InGa4AlN6 (space group #8), under uniaxial strain of +2% in the [100] direction by GFN1-xTB (tight binding) -> mean atomic volume 13.6 Å³/atom